crystal  symmetry  case  theory  remark  result
RuOF$_{2}$ adsorbed on the Ru (0001) facet  -  -  r²SCAN+rVV10//rev-vdW-DF2  the same calculation in rev-vdW-DF2 missed its lab check on binding energies; may be bound too weakly, as this method favours another spin; some starts fell apart, so it may be short-lived  Gibbs adsorption energy within the harmonic approximation at 200 °C and 10 Pa -3.26 eV; Gibbs adsorption energy within the harmonic approximation at 300 °C and 10 Pa -2.98 eV; Gibbs adsorption energy within the harmonic approximation at 400 °C and 10 Pa -2.70 eV
pristine W(110)  -  reaction HfCp2Me2 → Hf(C5H5)2Me* + Me* (HfCp2Me2 = bis(cyclopentadienyl)dimethylhafnium) at a full inhibitor layer of pyridine (bound by pyridine → C5H4N* + ½ H2; 4.7 per nm²), supercell area of 1.48 nm²  rev-vdW-DF2//r²SCAN+rVV10  not checked against measurements; a higher saddle may lie on the way; the reference layer relaxed to a lower form  energy of the transition state with respect to the separated reactants 2.80 eV; transition-state energy relative to the adsorbed state 3.38 eV; ΔE‡ shift of the TS level by the inhibitor (inhibited − uninhibited, best site on each) 4.68 eV
amorphous InZnO_x (In/Zn = 1/3)  -  In atom (with a share of the trapped electrons; neighbours O at 2.11, 2.24, 2.26 and 2.44 Å; nearest metal Zn at 2.74 Å; 1.89 Å from the defect) at an O vacancy (charge 0; the missing O was bonded to 1 In and 3 Zn; nearest metals Zn at 1.7 Å, In at 1.9 Å, Zn at 2.1 Å, Zn at 2.4 Å and Zn at 3.2 Å)  r²SCAN ΔSCF  not checked against measurements; a learned potential made the glass; it may ionize in a larger cell  In 3d core-level binding energy shift relative to the In average in the defect-free film -0.50 eV
CH$_{2}$C(CH)CH$_{2}$(ad) → CH$_{2}$C(C)CH$_{2}$(ad) + H(ad) on β-Mo$_{2}$N(001) (Mo/N-terminated)  -  -  r²SCAN+rVV10//rev-vdW-DF2  the same calculation in rev-vdW-DF2 missed its lab check; the program warned about an electronic state  energy barrier for the surface reaction from the adsorbed initial state 0.20 eV
surface-bound AlFI$_{3}$ on aluminum-terminated Al$_{3}$Ta(110)  -  -  optB88-vdW//rev-vdW-DF2  the same calculation in rev-vdW-DF2 missed its lab check; an adsorbate has partly split; some starts fell apart, so it may be short-lived  formation energy taking Al(s), HF(g), HI(g) and H$_{2}$(g) as the reference states -6.95 eV
gaseous Mo(vinyl)F5⁺  -  doublet, rearranged, cation of: pentafluoro(vinyl)molybdenum  ωB97X-D3(BJ)  -  distance between the closest pair of molybdenum and carbon atoms 3.239 Å; distance between the closest pair of molybdenum and fluorine atoms 1.772 Å
a 5-atom Mo cluster on bare RuO2(110)  -  lowest form found, unreacted with the surface  r²SCAN+rVV10  this method missed its lab check; a much lower form may have been missed; a larger cell may hold a lower, longer shape; rests on an intact structure that is metastable against reacting with the surface; the slab's magnetism may be an artefact  ΔE of fission into supported clusters of size 3 and 2 0.68 eV
Cr-doped tetragonal (P42/nmc) ZrO$_{2}$ with Cr on 6.25% of cation sites and compensating vacancies on 1.56% of O sites  -  no applied stress, one SQS realization with cell contents Zr$_{30}$Cr$_{2}$O$_{63}$  DFT-LDA  not checked against measurements  shortest lattice parameter of the pseudocubic cell 5.027 Å; middle pseudocubic lattice parameter 5.028 Å; longest edge of the pseudocubic cell 5.104 Å
gas-phase reaction PFCl2 → PCl2 + F  -  -  ωB97M-V//PBE0-D3(BJ)  -  ΔH$_{diss}$(298 K) of the bond 491.3 kJ mol⁻¹; Δ$_{r}$G (298 K, 1 bar) 450 kJ mol⁻¹; Δ$_{r}$G (500 K, 1 bar) 422 kJ mol⁻¹; Δ$_{r}$G (700 K, 1 bar) 394 kJ mol⁻¹
fcc Ca  Fm-3m  averaged over orientations, single crystal with fully diffuse surfaces  RPBE + a Boltzmann size-effect model  not checked against measurements  ρ(295 K) of a square wire, w = h = 5 nm 30.7 micro-ohm cm; ρ(295 K) of a square wire, w = h = 10 nm 18.7 micro-ohm cm; ρ(295 K) of a square wire, w = h = 20 nm 12.6 micro-ohm cm; ρ(295 K) of a square wire, w = h = 50 nm 8.83 micro-ohm cm
gas-phase electron-impact dissociative ionization Si(OSiH$_{3}$) + e⁻ → SiH$_{3}$O⁺ (rearranged) + Si + 2e⁻  -  -  B2GP-PLYP-D3(BJ)//ωB97X-D3(BJ)  not checked against measurements  thermochemical onset at 0 K 11.37 eV
polar orthorhombic (Pca21) HfO2 with Zr on 75% of the cation sites, with the dopants filling adjacent cation planes in turn, normal to the polar phase's a axis  -  stress-free, Zr24Hf8O64 cell, single domain, axis 1 the long one and 3 along the polarization as counted from fluorite  r2SCAN meta-GGA  not checked against measurements  stress-form piezoelectric constant (e33) -1.44 C/m²; stress-form piezoelectric constant (e31) -1.91 C/m²; stress-form piezoelectric constant (e32) -1.79 C/m²; stress-form piezoelectric constant (e15) -0.30 C/m²; stress-form piezoelectric constant (e24) 0.71 C/m²
InMe3 adsorbed on hydroxylated monoclinic ZrO2(-111), with 4.5 bridging OH per nm²  -  coverage 0.75 × 10¹⁴ cm⁻², molecular state  RPBE-D3//r²SCAN+rVV10  not checked against measurements; a bond of the surface opens  adsorption energy (negative if bound) -1.00 eV
reaction Ni(dmap)2(g) → Ni(s) + 2 CH3N(CH3)CH2C(CH3)O(g) + H2(g)  -  dmap: 1-dimethylamino-2-propoxide  r²SCAN+rVV10//rev-vdW-DF2  this method missed its lab check, putting depositions too far uphill  reaction energy (electronic) 1.39 eV; reaction free energy ΔG(T = 200 °C, p$_{i}$ = 1 bar for each gas) -0.84 eV; reaction free energy ΔG(T = 300 °C, p$_{i}$ = 1 bar for each gas) -1.24 eV; reaction free energy ΔG(T = 400 °C, p$_{i}$ = 1 bar for each gas) -1.64 eV
a-InGaZnO (In:Ga:Zn = 1:1:2)  -  In atom (bonded to 6 O; 3.52 Å from the defect) at an O vacancy holding one H (charge -1; as H on metal; the missing O was bonded to 2 In and 2 Zn; nearest metals Zn at 1.6 Å, In at 1.9 Å, Zn at 2.3 Å, In at 2.8 Å and Zn at 3.5 Å)  LAK on r²SCAN geometries  such values missed their lab check, which had only other elements; a learned potential made the glass; metals trap two of the electrons, and in HSE06 such forms are almost never as stable as charge +1; the sign means little, as η is near 1  ¹¹⁵In nuclear quadrupole coupling constant (C_Q) 171 MHz
gas-phase dissociative ionization e⁻ + SiCl2(OiPr) → SiCl(OiPr) + Cl⁺ + 2 e⁻  -  -  ωB97M-V//ωB97X-D3(BJ)  not checked against measurements  thermochemical onset at 0 K 15.55 eV
gaseous Ga(SH)  -  name: (sulfanyl)gallium  binary-encounter-Bethe (BEB) theory on Hartree-Fock orbitals with an ωB97M-V threshold  not checked against measurements  total electron-impact ionization cross section at 70 eV 7.62 Å²; total electron-impact ionization cross section at 100 eV 7.10 Å²; total electron-impact ionization cross section at 200 eV 5.42 Å²; total electron-impact ionization cross section at 500 eV 3.22 Å²; total electron-impact ionization cross section at 1000 eV 2.01 Å²
ion-pair dissociation of gaseous RhCl into Rh⁺ and Cl⁻ by electron impact  -  -  PBE0-D3(BJ)//ωB97X-D3(BJ)  not checked against measurements; an atom's spin-orbit lowering may be too small  thermochemical onset at 0 K 7.52 eV
distorted form of the adsorbate-free c-TaN(100) surface  -  surface Ta atom (bonded to 4 N, and to O of the adsorbate; level with the adsorbate-free surface's top heavy atom) beside reacted O3 (split into 3 × O (on Ta)), adsorbed at an areal density of 0.65/nm²  RPBE ΔSCF on r²SCAN+rVV10 geometries  its lab check passed, but had no case like this; the thin slab distorts; the surface is metastable, as it has a lower form; the slab is probably too thin, so it may be 0.4 eV off; its calibration, in a metal, may not carry over; other products may be lower  binding energy of the Ta 4f7/2 photoemission line (zero at the Fermi level, calibrated using one measured line) 24.18 eV
alpha-silicon nitride  -  Si-site Sc (ScSi), substitutional on Wyckoff letter c (multiplicity 6), nitrogen coordination number 4, mean neighbour distance 1.74 Å  HSE06 hybrid DFT  less sure for a partly filled d or f shell; the host's gap may be too narrow; not checked against measurements  E(+1/-1) - E$_{VBM}$ 0.89 eV; E$_{CBM}$ - E(+1/-1) 5.24 eV
a-TiO$_{2}$ (4.1 OH/nm²)  -  reaction Ru(PhEt)(Et-chd) → Ru(PhEt)* + Et-chd (Ru(PhEt)(Et-chd) = (1-ethyl-1,4-cyclohexadiene)(ethylbenzene)ruthenium), supercell area of 1.46 nm²  r²SCAN+rVV10  its electronic state is in doubt; may be too low, as electrons probably enter the slab's coarsely sampled conduction band; one patch of a glass that a learned potential made  q$_{Bader}$ of the reacting O atom at the transition state -1.26 e; q$_{Bader}$ of the reacting Ru atom at the transition state 0.74 e
H-covered Ge(110)  -  reaction Ge2H6(g) + H* → GeH3* + GeH4(g) (exchange with a surface group; the molecule's Ge atom gives one of its own H atoms to the leaving group, and takes the surface's) at a surface Ge atom, 1.36 nm² cell  transition-state theory on ωB97M-V//r²SCAN+rVV10  not checked against measurements  log10 of the number of barrier crossings per second per free site from the gas at 1 Torr, 300 °C -9.1; log10 of the number of barrier crossings per second per free site from the gas at 1 Torr, 400 °C -7.2; log10 of the number of barrier crossings per second per free site from the gas at 1 Torr, 500 °C -5.8; log10(k/s⁻¹) from the adsorbed state at 300 °C -1.0; log10(k/s⁻¹) from the adsorbed state at 400 °C 1.1; log10(k/s⁻¹) from the adsorbed state at 500 °C 2.7
one Ir adatom on free-standing monolayer 1H-MoS$_{2}$ with two S vacancies, one per face at the closest possible separation, under 2% biaxial tensile strain  -  as adsorbed  r²SCAN+rVV10  -  q$_{Bader}$(Ir) -0.51 e; Hirshfeld spin moment of Ir 0.68 μB; total spin moment M$_{tot}$ 1 μB; shortest Ir–Mo distance d$_{min}$ 2.49 Å
a-SiO$_{2}$ (4.1 OH/nm²)  -  reaction O-[C6H15Si]* + HfCl4 → O-HfCl3* + [C6H15Si]Cl at a full inhibitor layer of butyl(dimethylamino)dimethylsilane (bound by SiMe2(nBu)(NMe2) + H* → SiC6H15* + C2H7N; 2.1 per nm²), less one molecule per cell,, cell footprint 1.45 nm², gas pressure set to 10 Pa  transition-state theory on rev-vdW-DF2//r²SCAN+rVV10  not checked against measurements; one patch of a glass that a learned potential made; the slab has a lower form; with estimated vibrations  log10 of the rate constant from the adsorbed state in s⁻¹ at 250 °C -1.9
isolated neutral B–Sr atom pair  -  lowest electronic state found, relative to the separated-atom limit  scalar-relativistic PBE0  not checked against measurements  interatomic potential energy U(r) at r = 0.9 Å 68.18 eV; interatomic potential energy U(r) at r = 1 Å 43.41 eV; interatomic potential energy U(r) at r = 1.1 Å 27.88 eV; interatomic potential energy U(r) at r = 1.2 Å 18.24 eV; interatomic potential energy U(r) at r = 1.3 Å 12.24 eV; interatomic potential energy U(r) at r = 1.4 Å 8.403 eV
Al$_{2}$SiO$_{5}$ in the amorphous state  -  reaction Si-O + HF → Si-F + H-O of one molecule with one Si-O bond, one 1.61 Å bond screened for low product energy, nearest neighbours 4 O for the attacked Si and 1 Si plus 1 Al for the leaving O, whose bond angle is 155°  rev-vdW-DF2 on r²SCAN+rVV10 geometries  the same calculation in r2SCAN+rVV10 missed its lab check on reaction energies; a learned potential made the glass; other bonds change too; the search is unsure in glasses with a metal; the molecule splits at another bond first  energy of the product minus that of the free molecule plus the empty glass -0.97 eV
BAs (boron arsenide)  F$\bar{4}$3m  perfect 0° (screw) dislocation, Burgers vector 1/2⟨110⟩, line along ⟨110⟩, core structure: shuffle set, in the middle of a six-membered ring, dipole array with cores 17 Å apart  HSE06 on r²SCAN geometries  the same calculation in r2SCAN missed its lab check; the lowest core is split in two, so its energy depends on the cell  core energy relative to the lowest-energy core structure in r2SCAN 0.374 eV/Å
gas-phase dissociative ionization e⁻ + SnMe2F2 → SnMeF2 + CH3⁺ + 2 e⁻  -  -  B2GP-PLYP-D3(BJ)//ωB97X-D3(BJ)  not checked against measurements  thermochemical onset at 0 K 12.66 eV
the reaction CH2C(CH)CH2* → CH2C(C)CH2* + H* on Al-terminated RuAl(100)  -  -  harmonic transition-state theory on RPBE//rev-vdW-DF2  the barrier may be too low, as DFT didn't follow the whole path  log10 of the rate constant of the forward reaction in s⁻¹ at 200 °C -1.2; log10 of the rate constant of the forward reaction in s⁻¹ at 300 °C 1.3; log10 of the rate constant of the forward reaction in s⁻¹ at 400 °C 3.0; log10 of the reverse rate constant in s⁻¹ at 300 °C, per site at unit coverages 5.1
gaseous AlClBr  -  name: bromochloroaluminium  binary-encounter-Bethe (BEB) theory on Hartree-Fock orbitals with an ωB97M-V threshold  not checked against measurements  σ$_{max}$ (total electron-impact ionization) 10.1 Å²; electron impact energy at maximum σ$_{ion}$ 61 eV
Cu$_{3}$Au  Pm$\bar{3}$m  γ-line for a rigid shift of 1/2[1$\bar{1}$0] on the (111) plane, slip between atomic layers 2.09 Å apart, 3% compression along the plane normal, energies as enthalpies at fixed normal stress  r2SCAN meta-GGA  not checked against measurements  γ$_{us}$ (normal and lateral relaxation) 376 mJ/m²; normalized displacement at the GSFE curve maximum, with sideways relaxation also allowed 0.73
H-covered Si(001)-2×1  -  reaction SiH4(g) + H* → SiH3* + H2(g) (exchange with a surface group; the molecule's Si atom gives one of its own H atoms to the leaving group, and takes the surface's) at a surface Si atom, 2.36 nm² cell  r²SCAN+rVV10  -  d_Si-Si (new bond, final state) 2.34 Å; r(Si-H), bond formed, in the product geometry 1.49 Å